Within DFT (r2SCAN), AgCsF2 (#152) is found to have a magnetic moment per atom of 0.0 μ_B/atom.